DFT results

formula; symmetry; system; functional; remark; result
ordered MgHfTe2I0.5Br1.5; P-3m1; -; HSE06 hybrid DFT; -; calculated smallest valence-to-conduction band separation at the same k-point 0.08 eV
CdTl6Zr; P4/mmm; (112) surface; r2SCAN meta-GGA; -; vacuum work function 3.85 eV
N2OSrW; Pna21; -; r²SCANh; -; calculated electronic band gap 1.77 eV
Ba2Bi4CsO12; P4/mmm; -; r²SCAN+rVV10; -; magnetic moment per atom 0.00 μB per atom
ordered Ge0.75Si0.25S2; Cc; (11-2) surface; r²SCAN+rVV10; may be polar; γ_surf 0.55 J/m2
Cu3GaZn2; Pmma; start: r²SCAN; G₀W₀@r²SCAN; -; "inelastic lifetime τ of 2 eV electrons in the G0W0 approximation 19.4 fs; electron λ_inel (2 eV, G₀W₀) 17.6 nm; hot-hole lifetime at 2 eV (G0W0) 17.0 fs; hole IMFP at 2 eV (G0W0) 9.9 nm; electron λ_inel (5 eV, G₀W₀) 4.3 nm"
AgO4PbZn2; I-42m; -; r2SCAN meta-GGA; -; ΔH_f -1.04 eV per atom
N8NbZr6; Fm-3m; -; linear response in r²SCAN; -; total EPC strength 0.81
Al2GeSb4Zn; P2221; -; r²SCAN+rVV10; -; lattice contribution to the thermal conductivity at 300 K, maximized over direction (Boltzmann equation, r2SCAN functional) 24.30 W m-1 K-1
Ca2O8Ti3; Cmmm; -; r²SCAN+rVV10; -; ΔH_f -3.40 eV per atom
Zn5(CN2)4(OH)F; Imm2; -; DD-r²SCANH with spin-orbit coupling; -; DD-r2SCANH minimum direct gap minus fundamental gap 0.00 eV
Ag2O4SiZn; I-4; -; r2SCAN meta-GGA; -; "minimum VB1–VB2 splitting over states near the VBM 0.09 eV; smallest principal effective mass of holes 2.53 m_0; highest hole effective mass in any crystal direction 6.38 m_0; depth of the highest opposite-spin valence state below the valence band maximum 0.00 eV; vertical energy spacing from the valence band edge to the next band below 0.30 eV"
NaLiN2; Pnma; -; r2SCAN meta-GGA; -; "rigidity modulus 32 GPa; Young's modulus 79 GPa"
Al4Ca3Mg2P2Si4; C2/m; -; r2SCAN meta-GGA; -; Young's modulus 116 GPa
Al2FeO12P3; P-1; temperature: 300; Boltzmann equation in PET-OMat, on a structure that the potential relaxed and DFT didn't; without scattering by spins; "mean lattice thermal conductivity κ_L at 300 K (BTE, machine learning potential) 5.03 W m-1 K-1; maximum directional lattice thermal conductivity κ_lat at T = 300 K (BTE with MLIP force constants) 6.18 W m-1 K-1; smallest eigenvalue of κ_lat (ML potential, phonon BTE, T = 300 K) 3.83 W m-1 K-1; ratio of largest to smallest principal lattice thermal conductivity at 300 K from the phonon Boltzmann equation with a machine-learnt potential 1.61; mean lattice contribution to the thermal conductivity at 300 K with all elements monoisotopic (Boltzmann equation, machine-learnt potential) 5.03 W m-1 K-1; phonon thermal conductivity along a at 300 K from the BTE with MLIP force constants 5.48 W m-1 K-1"
La2Ni2Te; R-3m; -; r2SCAN meta-GGA; -; r2SCAN resistivity of a square wire of width 8 nm at 300 K 104.8 micro-ohm cm
Mg2In4Se3S5; Cm; -; r²SCAN+rVV10; -; bulk modulus 69 GPa
Al2As3GaSi2; R3m; -; r²SCAN+rVV10; -; "rigidity modulus 50 GPa; Young's modulus 124 GPa"
WMoO4; P-421m; -; r²SCAN+U; without scattering by spins; "a-axis lattice thermal conductivity κ_lat at 300 K (r2SCAN+U, phonon BTE) 31.00 W m-1 K-1; κ_lat,b (300 K, BTE, r²SCAN+U) 31.00 W m-1 K-1; phonon thermal conductivity in the c direction at 300 K from the BTE with r2SCAN+U force constants 30.08 W m-1 K-1; largest principal value of the r2SCAN+U BTE lattice thermal conductivity tensor at 300 K 31.00 W m-1 K-1; r2SCAN+U BTE mean phonon thermal conductivity at 300 K neglecting phonon-isotope scattering 31.55 W m-1 K-1"
B6CrNdZr; Pbam; -; HSE06 hybrid DFT; 4f levels left out; calculated electronic band gap 0.00 eV
ordered Na2Sn0.5Ge0.5BrCl3; Pm; -; r²SCAN+rVV10; -; "maximum acousto-optic figure of merit M_2 for longitudinal waves 25.66 10⁻¹⁵ s³/kg; largest Brillouin scattering figure of merit n⁷p²/ρv 565 10⁻⁹ m² s/kg; orientation-averaged dn/dp 28.13 10⁻³ per GPa; maximum stress-optic constant C 22.65 per TPa"
defect chalcopyrite Al2CdTe4; -; -; r²SCAN+rVV10; -; magnetic moment per atom 0.00 μB per atom
CaFeN; P4/mmm; -; r2SCAN meta-GGA; -; "rigidity modulus 61 GPa; Young's modulus 151 GPa"
CaIn2Se4; Cccm; -; r²SCAN+rVV10; -; bulk modulus 37 GPa